Simulation summary

TaZrCN in Pmm2, on the lattice of HfZrCN | r2SCAN-L | density of states within about 0.2 eV of the Fermi level: 0.242 states/eV per atom
LuRhF6 in R-3 | PBEsol+SOC | calculated smallest direct gap: 1.847 eV
ZnBeSe2 in Pmc21 | HSE06 (remark: without LO-TO splitting) | top optical phonon: 528 cm⁻¹
InVTiC in P-3m1 | PBEsol | volume: 13.8 Å³ per atom